low-density a-InGaZnO₄ (ρ = 5.53 g/cm³), Zn atom (with a share of the trapped electrons; neighbours O at 1.92, 1.97 and 2.01 Å; nearest metal In at 2.70 Å; 4.62 Å from the defect) at interstitial H (charge -1; as a hydroxyl; nearest metals In at 2.5 Å, In at 2.7 Å, Ga at 2.9 Å, In at 3.0 Å and Ga at 3.0 Å)
functional: DFT (r2SCAN)
remark: a learned potential made the glass; it may ionize in a larger cell; metals trap two of the electrons, and in HSE06 such forms are almost never as stable as charge +1
gain of s electrons in the atom's sphere (relative to the same atom without the defect): 0.04

amorphous In-Ga oxide (In:Ga = 1:1), In atom (with a share of the trapped electrons; neighbours O at 2.09, 2.10, 2.19 and 2.21 Å; nearest metal Ga at 2.97 Å; 1.91 Å from the defect) at an O vacancy (charge 0; the missing O was bonded to 2 In and 1 Ga; nearest metals Ga at 1.7 Å, In at 1.9 Å, In at 2.0 Å, Ga at 3.7 Å and In at 3.7 Å)
functional: DFT (r2SCAN)
remark: a learned potential made the glass; the structure isn't a minimum in HSE06
gain of s electrons in the atom's sphere (relative to the same atom without the defect): 0.06

amorphous mixed oxide of indium, gallium and zinc in the atomic proportions 5:1:3, In atom (with a share of the trapped electrons; neighbours O at 2.08, 2.10 and 2.20 Å; nearest metal Zn at 2.64 Å; 3.13 Å from the defect) at interstitial H (charge -1; as a hydroxyl; nearest metals Ga at 2.4 Å, Ga at 2.5 Å, In at 2.6 Å, Zn at 3.0 Å and In at 3.1 Å)
functional: DFT (r2SCAN)
remark: a learned potential made the glass; it may ionize in a larger cell; metals trap two of the electrons, and in HSE06 such forms are almost never as stable as charge +1; includes a lasting rearrangement of the glass
gain of s electrons in the atom's sphere (relative to the same atom without the defect): 0.14

amorphous mixed oxide of indium, gallium and zinc in the atomic proportions 4:2:3, Zn atom (with a share of the trapped electrons; neighbours O at 1.93, 2.00 and 2.08 Å; nearest metal In at 2.52 Å; 1.8 Å from the defect) at an O vacancy holding one H (charge -1; as H on metal; the missing O was bonded to 1 In, 1 Ga and 1 Zn; nearest metals Zn at 1.8 Å, In at 1.8 Å, In at 2.8 Å, In at 2.9 Å and Ga at 3.1 Å)
functional: DFT (r2SCAN)
remark: a learned potential made the glass; metals trap two of the electrons, and in HSE06 such forms are almost never as stable as charge +1
gain of s electrons in the atom's sphere (relative to the same atom without the defect): 0.05

amorphous mixed oxide of indium, gallium and zinc in the atomic proportions 1:1:2, In atom (with a share of the trapped electrons; neighbours O at 2.18, 2.19, 2.31 and 2.32 Å; nearest metal In at 2.89 Å; 3.76 Å from the defect) at interstitial H (charge -1; as a hydroxyl; nearest metals Ga at 2.3 Å, Zn at 2.4 Å, Zn at 2.5 Å, Zn at 2.5 Å and In at 3.1 Å)
functional: DFT (r2SCAN)
remark: a learned potential made the glass; it may ionize in a larger cell; metals trap two of the electrons, and in HSE06 such forms are almost never as stable as charge +1
gain of s electrons in the atom's sphere (relative to the same atom without the defect): 0.19